Calculated properties

| formula | symmetry | case | theory | remark | result |
|---|---|---|---|---|---|
| alpha-gallium mononitride | - | Be-on-Ga substitution (BeGa), net spin 1 μB at charge 0 and 0 μB at charge -1 | HISS | this level is far from its measurements; from an extrapolated curve; such values missed their lab check | E$_{rel}$ (q = 0, from the q = -1 geometry) 1.23 eV; S (q = 0, from the q = -1 geometry) 31 |
| IrO$_2$ (iridium(IV) oxide) | #136 | hydrogen trapped by the iridium vacancy, H next to 1 O, including the vacancy's formation, H taken from H2 gas, removed Ir referred to the pure element | r2SCAN+rVV10 on rescaled r2SCAN geometries | not checked against measurements | heat of solution without zero-point correction 2.08 eV; solution energy including r2SCAN zero-point energy 2.24 eV |
| rutile titanium(IV) oxide | - | W-on-Ti substitution (WTi), charge +1, spin 1/2, about D2h symmetry | PBEsol on HSE06 geometries | - | net spin magnetization summed over all O sites 0.12 electrons; net spin magnetization summed over all Ti sites 0.50 electrons; net spin magnetization summed over all W sites 0.38 electrons |
| β-Si3N4 | P63/m | Ir on Si's site, in its lowest form at each charge | HSE | the spin is unsure; not checked against measurements | V$_{rel}$ (q = -1, E$_F$ = VBM) 8.4 Å³; relaxation volume in charge state -1 with the Fermi level at the conduction band minimum 6.2 Å³ |
| clean Ru(0001) | - | surface Ru atom (bonded to 9 Ru, and to Ta of the adsorbate; level with the adsorbate-free surface's top heavy atom) beside intact adsorbed TaF5, coverage 0.99 per nm² | PBEsol ΔSCF on r2SCAN+rVV10 geometries | its lab check passed, but had no case like this | BE(Ru 3d5/2) relative to the Fermi edge with single-line experimental calibration 279.50 eV; Ru 3d5/2 binding energy shift relative to the substrate peak -0.49 eV |
| F2 adsorbed on 4H-SiC(0001), with one OH on each top Si atom | - | coverage 1.02 per nm², reacted: split into F (on Si) and HF (with H from the surface, unbound), 1 F-F bond opened | r2SCAN+rVV10 | not checked against measurements; an idealized termination; other products may be lower | energy change on reactive adsorption of the gas-phase molecule (negative if exothermic) -4.17 eV |
| gas-phase reaction SeH(NMe2) → SeH + NMe2 | - | - | a collision-limit estimate on PBE0-D3(BJ) | not checked against measurements | upper-limit estimate of log10(k$_∞$ / s⁻¹) at T = 200 °C -3.1; upper-limit estimate of log10(k$_∞$ / s⁻¹) at T = 300 °C 0.6; upper-limit estimate of log10(k$_∞$ / s⁻¹) at T = 400 °C 3.1 |
| ($\bar{1}$21) twin boundary in m-HfO$_2$ | - | - | r²SCAN | from thin grains and few k-points, so it can be tenths of an eV off; the two grains' band edges are offset, which narrows the gap | calculated energy gap E$_g$ 4.15 eV |
| amorphous phase of In-Ga-Zn-O with 1:3:2 cation stoichiometry | - | In atom (bonded to 5 O; 3.91 Å from the defect) at interstitial H (charge -1; as a hydroxyl; nearest metals Ga at 2.4 Å, Zn at 2.5 Å, In at 3.1 Å, Ga at 3.4 Å and Zn at 3.7 Å) | HSE06 on r2SCAN geometries | such values missed their lab check, which had only other elements; a learned potential made the glass; it may ionize in a larger cell; metals trap two of the electrons, and in HSE06 such forms are almost never as stable as charge +1; the sign means little, as η is near 1 | quadrupole coupling constant C_Q of ¹¹⁵In 196 MHz |
| amorphous InGaO_x (In/Ga = 1/5) | - | O atom (bonded to 3 Ga; 2.91 Å from the defect) at an O vacancy (charge +2; the missing O was bonded to 3 Ga; nearest metals Ga at 2.1 Å, Ga at 2.6 Å, Ga at 2.7 Å, Ga at 3.1 Å and Ga at 3.4 Å) | r²SCAN | such values missed their lab check; a learned potential made the glass; includes a lasting rearrangement of the glass | ¹⁷O QCC (C_Q) 6.74 MHz; asymmetry η$_Q$ of the quadrupole coupling tensor 0.17 |
| Si$_{0.5}$Ge$_{0.5}$(100)-(2×1) with one Cl per dimer atom | - | etch step (*Ge)2GeCl2 + HCl(g) → (*Ge)GeCl3 + *GeH (HCl breaking the Ge-Ge back bond; once the site has reacted with 1 Cl2), at a site where one Ge atom starts bonded to Cl at 2.14, Cl at 2.25, Ge at 2.43, Ge at 2.53 Å, 1.22 nm² cell | HSE06-D3(BJ)//r2SCAN+rVV10 with a CCSD(T) cluster correction | r2SCAN+rVV10 missed its lab check on barriers; includes the strain of a crowded layer; one random arrangement of the alloy | E(TS) − E(adsorbed state) 1.56 eV; saddle-point energy relative to the separated reactants 1.32 eV; activation energy of the reverse reaction 1.99 eV |
| Si interstitial impurity inside a free-standing trigonal-prismatic (2H) WSe$_2$ monolayer | - | - | rev-vdW-DF2 | the same atoms are lower as another defect; not checked against measurements | formation energy when neutral (from diamond-structure Si) 3.76 eV |
| gas-phase reaction Sn(SiCl3)Cl3 → SnCl3 + SiCl3 | - | - | a collision-limit estimate on ωB97M-V//PBE0-D3(BJ) | not checked against measurements | upper-limit estimate of log10(k$_∞$ / s⁻¹) at T = 200 °C -8.5; upper-limit estimate of log10(k$_∞$ / s⁻¹) at T = 300 °C -3.5; upper-limit estimate of log10(k$_∞$ / s⁻¹) at T = 400 °C -0.1 |
| amorphous InGaZnO$_4$ (a-InGaZnO$_4$) | - | Zn atom (bonded to 4 O; 3.80 Å from the defect) at interstitial H (charge -1; as a hydroxyl; nearest metals In at 2.5 Å, In at 2.5 Å, In at 2.6 Å, Zn at 2.9 Å and Ga at 3.1 Å) | r²SCAN | such values missed their lab check; a learned potential made the glass; metals trap two of the electrons, and in HSE06 such forms are almost never as stable as charge +1; includes a lasting rearrangement of the glass; the sign means little, as η is near 1 | C_Q(⁶⁷Zn) -26.1 MHz; asymmetry η$_Q$ of the quadrupole coupling tensor 0.93 |
| H at an interstitial site in a-Ga$_2$O$_3$ | - | charge -1, as a hydroxyl whose O is bonded to Ga at 1.84 Å, Ga at 2.10 Å, with the next O 1.59 Å from H | r²SCAN | a learned potential made the glass; this method's wavenumbers just missed their lab check | ν_O-H (harmonic) 2961 1/cm; oxygen–hydrogen bond length 1.003 Å; Q$_B$(H) 0.65 e |
| amorphous In-Ga oxide (In:Ga = 1:1) | - | hydroxyl's O at interstitial H (charge -1; with two electrons trapped on metals) | LAK on r2SCAN geometries | such values missed their lab check; a learned potential made the glass; some sites may ionize in a larger cell; some sites aren't minima in HSE06; most sites include a lasting rearrangement of the glass; most sites are probably less stable than at charge +1 | ¹⁷O NMR quadrupolar coupling magnitude abs(C_Q), averaged over 16 sites 5.33 MHz; ¹⁷O C_Q magnitude (min of 16 sites) 3.64 MHz; unsigned ¹⁷O QCC (C_Q), max. over 16 sites 7.11 MHz; variability (1 SD) in the magnitude of the ¹⁷O QCC (C_Q) across 16 sites 0.86 MHz; site-averaged magnitude of C_Q for ¹⁷O coordinated to 2 In and 1 Ga (3 sites) 4.71 MHz; size of the quadrupole coupling C_Q of ¹⁷O (mean over the 4 sites where it's bonded to 3 In) 5.81 MHz |
| initially bare Mo(110), after adsorbing 7.2 N per nm² | - | 0.84 nm² cell | rev-vdW-DF2//r2SCAN+rVV10 | r2SCAN+rVV10 missed its lab check on level shifts | vacuum level relative to the Fermi level 5.33 eV; change in surface work function compared with the surface before modification 0.55 eV |
| a-SiO$_2$ (4.1 OH/nm²) | - | C atom (in C12H14Hf; bonded to H, 2 C and Hf; one of 8 alike) of the adsorbed product of the step O-H* + O-Hf(MeCp)2(OMe)* → (O)2Hf(MeCp)2* + MeOH (earlier: Hf(MeCp)2Me(OMe) binds at O-H and loses Me as CH4), coverage 0.69 per nm² | r2SCAN ΔSCF on r2SCAN+rVV10 geometries | its lab check passed, but had no case like this; one small patch, and a learned potential made the glass; the surface is metastable, as it has a lower form; the product may have lower forms | C 1s BE (vs. E$_{vac}$ of the adsorbate-free surface, one-point calibration to experiment) 290.16 eV |
| clean Rh(111) | - | reacted Br2 (split into 2 × Br (on Rh)), coverage 1.01 per nm² | r2SCAN on r2SCAN+rVV10 geometries | other products may be lower | WF after adsorption 4.94 eV |
| Pd solute atom at the Σ3 (111) symmetric tilt grain boundary about [1$\bar{1}$0] in fcc Cu | - | one solute atom per 0.66 nm² | r²SCAN | not checked against measurements | energy change on moving the solute from a substitutional site in bulk Cu to its most stable site on either fracture surface -0.18 eV |
| amorphous phase of In-Ga-Zn-O with 2:1:1 cation stoichiometry | - | In atom (neighbours O at 2.05, 2.05, 2.10, 2.17 and 2.35 Å; nearest metal In at 3.29 Å; 4.83 Å from the defect) at an O vacancy (charge +1; the missing O was bonded to 3 In and 1 Ga; nearest metals In at 1.9 Å, Ga at 2.2 Å, In at 2.7 Å, In at 3.4 Å and In at 3.6 Å) | r²SCAN | not checked against measurements; a learned potential made the glass; this method's Ga and In couplings were 30 to 70% too small in two measured radicals; the isotropic part lacks core polarization; this form is never the stable one in HSE06 | isotropic hyperfine constant A$_{iso}$ of ¹¹⁵In 146 MHz; ¹¹⁵In A-tensor principal value (smallest by absolute value) 141 MHz; ¹¹⁵In hyperfine interaction along the principal axis of second-strongest coupling 142 MHz; principal ¹¹⁵In hyperfine coupling constant of greatest magnitude 155 MHz |
| BaTiO$_3$ perovskite | - | (110) film clamped to the lattice of SrRuO3, space group Amm2, pseudocubic axes a ≤ b | r2SCAN+rVV10 | not checked against measurements | a-axis length 3.989 Å; b lattice parameter 3.989 Å; c lattice parameter 3.910 Å; V$_{cell}$/Z 62.16 Å³; mean interoctahedral B–X–B bond angle 173.2 deg; maximum absolute deviation of the lattice angles α, β, γ from 90° 2.3 deg |
| the gas-phase dissociative electron attachment e⁻ + SiH3(iBu) → SiH3⁻ + iBu | - | - | B2GP-PLYP-D3(BJ)//ωB97X-D3(BJ) | not checked against measurements | 0 K thermochemical limit for the reaction 2.30 eV |
| isolated neutral H–Ga atom pair | - | lowest electronic state found, positive if the Ga end is positive | scalar-relativistic r2SCAN | - | dipole at 0.6 Å internuclear separation -0.39 D; dipole at 0.7 Å internuclear separation -2.22 D; dipole at 0.8 Å internuclear separation -2.31 D; dipole at 0.9 Å internuclear separation -2.24 D; dipole at 1 Å internuclear separation -2.06 D; dipole at 1.1 Å internuclear separation -1.79 D |